{"formula": "Ti2NbWCo4Al4", "sg": "Cm", "xc": "SevenNet-l3i5 (machine-learned potential)", "lowest zone-centre optic mode frequency (negative when imaginary) [1/cm]": 53.90}
{"formula": "ordered InAs0.875Sb0.125", "sg": "P-4m2", "xc": "DFT (PBEsol)", "lowest zone-centre optic mode frequency (negative when imaginary) [1/cm]": 43.08}
{"formula": "MgCd3S2Se2", "sg": "R3m", "xc": "DFT (r2SCAN)", "lowest zone-centre optic mode frequency (negative when imaginary) [1/cm]": 28.77}
{"formula": "W5TiNi2", "sg": "P-4m2", "xc": "PET-OMat-S (machine-learned potential)", "lowest zone-centre optic mode frequency (negative when imaginary) [1/cm]": 78.67}
{"formula": "CHf3Mg", "sg": "Pm-3m", "xc": "DFT (PBEsol)", "lowest zone-centre optic mode frequency (negative when imaginary) [1/cm]": 128.9, "power reflection coefficient at 589 nm [%]": 41.39, "n at 589 nm": 3.363, "optical extinction coefficient at a wavelength of 193 nm": 2.139}
{"formula": "Ba3Co", "sg": "Cmmm", "xc": "MACE-MPA-0 (machine-learned potential)", "lowest zone-centre optic mode frequency (negative when imaginary) [1/cm]": 39.35}
{"formula": "BPd6Sc2", "sg": "Fm-3m", "xc": "hybrid DFT (HSE06)", "lowest zone-centre optic mode frequency (negative when imaginary) [1/cm]": 77.16}
{"formula": "SiTiZr", "sg": "P-62m", "xc": "DFT (PBEsol)", "lowest zone-centre optic mode frequency (negative when imaginary) [1/cm]": 163.3}
{"formula": "Pb2Te2Se", "sg": "Cmcm", "xc": "SevenNet-l3i5 (machine-learned potential)", "lowest zone-centre optic mode frequency (negative when imaginary) [1/cm]": -73.49}
{"formula": "N4Na2TiW", "sg": "I-4", "xc": "DFT (PBEsol)", "lowest zone-centre optic mode frequency (negative when imaginary) [1/cm]": 128.7, "average electronic part of the relative permittivity": 6.424, "zero-frequency electronic refractive index (directional average)": 2.535, "refractive index difference ne − no": 0.209}
{"formula": "Ta5Ti3", "sg": "Im-3m", "case": "on the lattice of Ta5W3", "xc": "DFT (r2SCAN)", "lowest zone-centre optic mode frequency (negative when imaginary) [1/cm]": -36.41}
{"formula": "PSSb", "sg": "P4/nmm", "xc": "rVV10", "lowest zone-centre optic mode frequency (negative when imaginary) [1/cm]": -338.0}